First-principles data

When a (10-10) slab of trigonal Y3AsS2 [P-3m1, trigonal] (film 6.8 angstroms in thickness) is calculated with HSE06 (remark: doubtful: it includes the strain energy of another functional's geometry), the surface energy per unit area is 1.17 J m-2.
When a neutral Al-on-P antisite (Al_P) (site 2 of 3) in orthorhombic Al7P6As [Imm2, orthorhombic] (28-site supercell) is calculated with PBEsol+D3(BJ) (remark: doubtful: the moment doesn't fit the electron count, so bands are partly filled on this k-mesh), the net spin magnetic moment per cell is 1.301 μ_B and the highest spin moment of any atom is 0.132 μ_B.
When a (110) slab of cubic HfCrRuAl [F-43m, cubic] (film 11.0 angstroms in thickness) is calculated with HSE06, the magnetic moment per atom is 0.73 μB per atom.
When triclinic YNiZn11 [P-1, triclinic] is calculated with PBEsol, the average DOS within approximately ±0.4 eV of the Fermi level is 0.355 states/eV per atom.
We ran PBEsol on Mn2Pd3 [I4/mmm] (remark: not the ground state) and found that its magnetic moment per atom is 1.78 μB per atom.
When a neutral O vacancy (V_O) (site 1 of 2) in monoclinic Mg5NiO6 [C2/m, monoclinic] (36-site supercell) is calculated with r2SCAN, the net spin magnetic moment per cell is 6 μ_B and the highest spin moment of any atom is 1.643 μ_B.
When the (110) surface of Ti2RuNi2Al5 [P4/mmm] (8.2 Å film) is calculated with HSE06 (remark: doubtful: it includes the strain energy of another functional's geometry), the surface energy per unit area is 1.92 J m-2.
When a sheet of Nb2Mo3S7Se3 [Cm] (2 layers) is calculated with SOGGA (remark: doubtful), the electron work function is 5.75 eV.